Simulation summary

MACE-MPA-0 (machine-learned potential) run on InSi3Sr4 (Pmm2) finished: bulk modulus B = 41 GPa
DFT-PBEsol run on InSiTi2 (P4/mmm) finished: bulk modulus B = 123 GPa
optB86b-vdW run on Cu3Li (Pm-3m) finished: bulk modulus B = 99 GPa
DFT-PBEsol run on B2 PdCu (Pm-3m) finished: bulk modulus B = 184 GPa
DFT-PBEsol run on BaFeP2Pd (F222) finished: bulk modulus B = 77 GPa
vdW-DF2 run on BrRhTe (P3m1) finished: bulk modulus B = 28 GPa
PET-OMat-S (machine-learned potential) run on CoNi5 (P4/mmm) finished: bulk modulus B = 201 GPa
PET-OMat-S (machine-learned potential) run on CuFePd6 (P4/mmm) finished: bulk modulus B = 146 GPa
DFT-PBEsol run on Cu7Pb (Fm-3m) finished: bulk modulus B = 136 GPa
BLYP run on rock-salt InP (Fm-3m) finished: bulk modulus B = 54 GPa; vs experiment: bulk modulus = 130 GPa (NaCl, high-pressure phase, extrapolated to zero pressure, ADXD)
MACE-MPA-0 (machine-learned potential) run on BiNp (Fm-3m) (remark: doubtful: the cell is unstable against strain in DFT) finished: bulk modulus B = 51 GPa
PET-OMat-S (machine-learned potential) run on Ga2Ir2Sn (P-3m1) finished: bulk modulus B = 145 GPa
DFT-r2SCAN run on cubic perovskite BaMoO3 (Pm-3m) finished: bulk modulus B = 194 GPa
DFT-PBEsol run on AsAu3BaGe4Sr (Pmm2) finished: bulk modulus B = 77 GPa
r2SCAN+D3(BJ) run on S6Sn2Zr (P-3m1), on the lattice of ZrSn2Se6 finished: bulk modulus B = 14 GPa
DFT-r2SCAN run on GdInS2 (R-3m) finished: bulk modulus B = 46 GPa
DFT-r2SCAN run on AuGdMg2 (I4/mmm) finished: bulk modulus B = 65 GPa
MACE-MPA-0 (machine-learned potential) run on V2Rh2In (I4/mmm) finished: bulk modulus B = 153 GPa
SevenNet-l3i5 (machine-learned potential) run on Cu3Se2 (R32), on the lattice of Pd3Se2 finished: bulk modulus B = 30 GPa
PET-MAD-S 1.6 (machine-learned potential) run on B4TaW2 (Immm) finished: bulk modulus B = 277 GPa
MACE-MPA-0 (machine-learned potential) run on Cl4Cu2Zn (I-42m) finished: bulk modulus B = 16 GPa
SevenNet-l3i5 (machine-learned potential) run on Ag3Pt4 (I4/mmm) finished: bulk modulus B = 179 GPa
DFT-PBEsol run on As2CoZr2 (P6_3/mmc) finished: bulk modulus B = 151 GPa
PET-OMAD-S (machine-learned potential) run on C2NbTa (P-6m2) finished: bulk modulus B = 300 GPa
MACE-MPA-0 (machine-learned potential) run on AlB2LaO6 (R-3) finished: bulk modulus B = 151 GPa
MACE-MPA-0 (machine-learned potential) run on Al4Co2CuRu (R-3m) finished: bulk modulus B = 171 GPa
DFT-HSE06 run on GdGePt3 (P4mm), on the lattice of ScPt3Ge finished: bulk modulus B = 157 GPa
DFT-r2SCAN run on Sc2AlSi2 (Immm) finished: bulk modulus B = 106 GPa
DFT-r2SCAN run on CoCu15 (P-6m2) finished: bulk modulus B = 160 GPa
DFT-PBEsol run on ZnTaNi2 (P4/mmm) finished: bulk modulus B = 195 GPa
DFT-r2SCAN run on Ir2Pt (P-3m1) finished: bulk modulus B = 326 GPa
rev-vdW-DF2 run on SSeSn (P6_3mc) finished: bulk modulus B = 33 GPa